Computed values

Calculations on H2 adsorbed on TiN(111), with a full layer of O in the places of the next N, and H on one O in three, carrying the product of O-H* + CoCp(CO)2 → O-Co(CO)2* + CpH (at a gas pressure of 10 Pa, in a 0.93 nm² simulation cell) with transition-state theory on rev-vdW-DF2//r2SCAN+rVV10 (remark: not checked against measurements; includes a rearrangement of the surface; the precursor's own reaction is doubtful) yield a log10(equilibrium coverage) of the molecularly adsorbed species at 250 °C, as a fraction of sites and with reactions neglected of -8.4.

Calculations on dicarbonyl(cyclopentadienyl)cobalt adsorbed on a full inhibitor layer of (dimethylamino)trimethylsilane (bound by SiMe3(NMe2) → SiC5H14N* + ½ H2; 2.0 per nm²), less one molecule per cell, on clean (0001) surface of cobalt (cell footprint 1.47 nm²) with rev-vdW-DF2//r2SCAN+rVV10 (remark: not checked against measurements) yield an adsorption energy of the intact molecule, negative when bound of -2.72 eV.

With transition-state theory on r2SCAN+rVV10, we obtain for MoCl5 adsorbed on a full inhibitor layer of 3-hexyne (bound by hexyne + H* → C6H11*; 2.7 per nm²), less one molecule per cell, on amorphous WO3 with 4.1 OH/nm² (model of the native oxide on W) (cell footprint 1.46 nm²) (remark: not checked against measurements; one patch of a glass that a learned potential made; with estimated vibrations) an Arrhenius activation energy E_a,des for desorption of the intact molecule, T = 400 °C of 0.85 eV, a log10 of the prefactor of molecular desorption in s⁻¹ at 400 °C of 18.1, a log10 of the molecular desorption rate constant in s⁻¹ at 250 °C of 9.9, a log10 of the molecular desorption rate constant in s⁻¹ at 400 °C of 11.8 and a log10 of the molecular desorption rate constant in s⁻¹ at 550 °C of 12.9.

Calculations on MoO2Cl2 adsorbed on a full inhibitor layer of acetic acid (bound by AcOH → C2H3O2* + ½ H2; 5.2 per nm²), less one molecule per cell, on bare cubic TaN(100), distorted (at a gas pressure of 10 Pa, in a 1.54 nm² simulation cell) with transition-state theory on r2SCAN+rVV10 (remark: not checked against measurements; its electronic state is in doubt; the ideal slab's distortion is peculiar to this cell; with estimated vibrations) yield a log10(equilibrium coverage) of the molecularly adsorbed species at 400 °C, as a fraction of sites and with reactions neglected of 0.0.